CoLaSb in #109; PBEsol+DMFT; max. long-lived d moment (PM state): 0.571 Bohr magnetons; largest equal-time local magnetic moment of any d shell: 1.498 Bohr magnetons; ratio of the quasiparticle effective mass to the band mass: 1.728
AlAuTi2 in #139; DFT-LDA; volume: 15 Å³ per atom
CoRh2 in #12, -0.75% uniaxial strain along [010]; MACE-MPA-0 (machine-learned potential); volume: 13 Å³ per atom
Al2Co in #225; GGA-PBEsol; volume: 15 Å³ per atom
HgPbTe2 in #38; rev-vdW-DF2; ΔE_f: -0.1 eV per atom
In2RuZr6 in #189; WC (remark: doubtful: it includes the strain energy of another functional's geometry); ΔE_f: -0.3 eV per atom
SnAlV4 in #97; GGA-PBEsol; volume: 15 Å³ per atom
RuUB4 in #65, +3% uniaxial strain along [001]; GGA-PBEsol; D(E) averaged from about 0.4 eV below to about 0.4 eV above E_F: 0.962 states/eV per atom; strain energy: 10.12 meV atom⁻¹; uniaxial stress σ (positive in tension): 10.79 GPa
NdAuO2 in #166; rMS-RPBEl; net magnetic moment μ: 0.7 μB per atom
InAlGa6As7Sb in #8, -1.5% uniaxial strain along [001]; GFN1-xTB (tight binding); strain energy: 1.303 meV atom⁻¹; uniaxial stress σ (positive in tension): -1.124 GPa
Sb3P5O14 in #2; GGA-PBEsol; volume: 16 Å³ per atom
Cu2LuO4 in #88; vdW-DF-cx (remark: doubtful: it includes the strain energy of another functional's geometry); ΔE_f: -1.8 eV per atom
HgMoO4 (mercury(II) molybdate) in #13; TASK; calculated E_gap: 2.4 eV
V2ZnMg3O8 in #166, -1.2% uniaxial strain along [0001]; HSE; net magnetic moment μ: 0.1 μB per atom
MnCo3Fe4 in #139; MACE-MPA-0 (machine-learned potential); lowest optical phonon frequency at Γ (imaginary shown as negative): 163.3 cm-1
CsNaCd2Sb2 in P-3m1, +1.5% uniaxial strain along [1-100]; r²SCAN; D(E) averaged from about 0.2 eV below to about 0.2 eV above E_F: 0.073 states/eV per atom; strain energy: 1.038 meV atom⁻¹; uniaxial stress σ (positive in tension): 0.676 GPa